Computed values

At the RPBE level, interstitial B at the coincidence interface of B20 CoSi(001) with Ta-terminated WC-type TaN(0001) (one solute atom per 1.54 nm², matched at 8:21 surface cells, rotated by 0°, TaN strained by -0.5% and -1.5%) (remark: the same calculation in r2SCAN missed its lab check; an idealized interface, with no sites tried inside the TaN; the interface was relaxed in a higher electronic state; the host has moments that may be an artifact; the conductor would break within itself first) shows a Rice-Wang change in the work of separation per solute atom (negative if embrittling) (solute on the CoSi fracture surface) of 0.80 eV. According to r²SCAN ΔSCF, an interstitial Cu atom paired with an In-on-Hf substitution in monoclinic hafnium(IV) oxide (P21/c) (charge +2, atom: In with 7 O at 2.11 to 2.34 Å and 1 Cu at 2.56 Å, part of the defect) (remark: such values missed their lab check, which had only other elements) has a core-level In 3d binding-energy shift (relative to In on Hf's site at charge -1) of 0.91 eV, an initial-state part of the In 3d shift (relative to In on Hf's site at charge -1) of 0.99 eV and a final-state (screening) part of the In 3d shift (relative to In on Hf's site at charge -1) of -0.08 eV. According to DD-PBE0 on HSE06 geometries, a Zn-on-Al substitution paired with a Mg-on-Al substitution in aluminium nitride (charge -1, spin 1/2, about Cs symmetry, nucleus: Zn with 4 N at 1.97 to 2.11 Å, part of the defect, 2.11 Å from the atom with the most spin) has a quadrupole coupling eQVzz/h of ⁶⁷Zn of 39.7 MHz and a net spin on the atom (in its Voronoi cell) of 0.050 electrons. At the DFT-r2SCAN level, interstitial Y in amorphous LaAlO3 (charge state +3, averaged over cells) (remark: a learned potential made the glass) shows a Bader charge of Y (at the start of migration) of 2.20 e, a net spin moment (at the start of migration) of 0.0 μB, a distance from Y to its nearest atom (at the start of migration) of 2.19 Å and a strain energy of the glass (at the start of migration) of 6.38 eV.